Computed values

When trigonal Ga₂AlPAs₂ (P3m1, no. 156) (uniaxial strain ∥ [0001]: -1.2%) is calculated with PBE0@PBE, the calculated electronic band gap is 2.21 eV.